With HSE, we obtain for Nb on Si's site in β-Si3N4 (P63/m) (charge -1, spin 1, about Cs symmetry, nucleus: Si with 4 N at 1.67 to 1.78 Å, 2.84 Å from the atom with the most spin) (remark: the isotropic part lacks core polarization) an eigenvalue of A(²⁹Si) closest to zero of -16.6 MHz, a ²⁹Si A-tensor principal component of second-largest magnitude of -17.4 MHz and a ²⁹Si HF tensor principal value A$_{ii}$ (largest in magnitude) of -18.3 MHz. With HSE, we obtain for the Cl interstitial ($\mathrm{Cl_{i}}$) in silicon (Si) (charge 0, spin 1/2, about C2 symmetry, nucleus: Si with 4 Si at 2.30 to 2.38 Å, 2.37 Å from the atom with the most spin, mean of 2 alike) (remark: the cell is far too small for this state; sensitive to the k-mesh; the isotropic part lacks core polarization) an eigenvalue of A(²⁹Si) closest to zero of -18.1 MHz, a ²⁹Si A-tensor principal component of second-largest magnitude of -18.3 MHz and a ²⁹Si HF tensor principal value A$_{ii}$ (largest in magnitude) of -21.2 MHz. With HSE, we obtain for the complex formed by a P dopant on a Si site and a missing C atom ($\mathrm{P_{Si}}$–$\mathrm{V_{C}}$) in 3C-silicon carbide (F-43m) (3C polytype, charge +2, spin 1/2, about C3v symmetry, nucleus: Si with 4 C at 1.88 to 1.89 Å, 4.43 Å from the atom with the most spin, mean of 3 alike) (remark: the isotropic part lacks core polarization) an eigenvalue of A(²⁹Si) closest to zero of -4.98 MHz, a ²⁹Si A-tensor principal component of second-largest magnitude of -5.17 MHz and a ²⁹Si HF tensor principal value A$_{ii}$ (largest in magnitude) of -6.41 MHz.